Computed values

Task: estimate the r²SCAN result for CsCN (space group #59).
Answer: mean atomic volume 31.5 Å3/atom

Q: What does WC give for CrIr₅As (space group #123) (lattice fixed to that of CrPt₅As)?
A: The electronic density of states near the Fermi level (within about 0.2 eV) is 0.682 states/eV per atom, the spin polarization P close to the Fermi level is 25.47 % and the highest spin magnetic moment among all atomic sites is 1.079 Bohr magnetons.

Q: What does HSE06 give for InHOSe (space group #11)?
A: The calculated lowest direct bandgap is 1.773 eV.

Task: estimate the HSE06 result for Rb2GeBr2I2 (space group I4/mmm) (+1% biaxial strain in the (001) plane).
Answer: lattice parameter a 5.591 Å, unit-cell parameter c 18.40 Å, ρ_calc 3.793 g/cm³, average nearest-neighbor distance ⟨dNN⟩ 3.119 Å, minimum first-shell coordination distance d_min of Ge 2.796 Å and longest Ge–neighbour distance in the first coordination sphere 3.001 Å